First-principles data

Calculations on magnesium aluminate in Cmcm (+0.75% [100] uniaxial strain) with LDA yield a calculated min. direct gap of 5.133 eV.
Calculations on barium hexafluorohafnate in R3̄m with PBEsol yield a calculated band-gap energy of 7.01 eV.
Calculations on Na₂InGaS₄ (sodium indium gallium sulfide) in I4̄ with r²SCAN+D3(BJ) yield a total (electronic + ionic) dielectric constant of 7.7.
Calculations on Fe2Co in P-3m1 (+3% biaxial strain in the (0001) plane) with HSE06 yield a magnetic moment of 2.54 μ_B/atom.
With OFR2, we obtain for the Mn-Ga compound MnGa₄ in Im3̄m (biaxially strained by +2% in the (001) plane, cell otherwise fixed) a magnetic moment of 0.00 μ_B/atom.
Calculations on MgCdAg2Sc2Te6 in P1 with r2SCAN (remark: doubtful) yield a reciprocal of the direction-averaged inverse hole effective mass of 0.945 m0.
Calculations on CsNa₂P (cesium sodium phosphide) in Pmmn with PBEsol yield a bulk modulus B0 of 16 GPa.
Calculations on VFeB2 in Amm2 (at 10 GPa) with r2SCAN yield a softest optical mode frequency at q = 0 (negative if unstable) of 283.6 cm^-1.